Simulation summary

PdAl2 intermetallic (Fm-3m, cubic); LDA; formation energy -0.7 eV/atom
barium hexafluorostannate (BaSnF6) (R-3m, rhombohedral); PBEsol+D3 (remark: doubtful: it includes the strain energy of another functional's geometry); formation energy -3.3 eV/atom
sodium cadmium iridium hydride (NaCdIrH6) (F-43m, cubic); r²SCAN; formation energy -0.3 eV/atom
zirconium vanadium niobium nitride (ZrVNb2N4) (P3m1, trigonal); HSE06; formation energy -1.3 eV/atom
Mg2AuAg intermetallic (Fm-3m, cubic), starting from the Fm-3m structure; LAK; formation energy -0.3 eV/atom
Cs2 Mg4 S1 Se3 (Amm2, orthorhombic); optB86b-vdW (remark: doubtful: it includes the strain energy of another functional's geometry); formation energy -1.0 eV/atom
In4 P4 Se1 Zn1 (R3m, rhombohedral); PET-OMat-S (machine-learned potential); formation energy -0.3 eV/atom
MoCuAl (Imma); HSE06 (remark: doubtful: it includes the strain energy of another functional's geometry); formation energy -0.1 eV/atom
Mg2NiCu intermetallic (Fm-3m, cubic); SCAN+rVV10; formation energy -0.1 eV/atom
Ti2NbRhAl4 intermetallic (Pmmm, orthorhombic); TM (remark: doubtful: it includes the strain energy of another functional's geometry); formation energy -0.5 eV/atom
YSc3Al4Pb4 intermetallic (Cm, monoclinic); SevenNet-0 (machine-learned potential); formation energy -0.3 eV/atom
bismuth nitride (Bi2N) (R-3m, rhombohedral); HSE06+D3(BJ); formation energy 0.7 eV/atom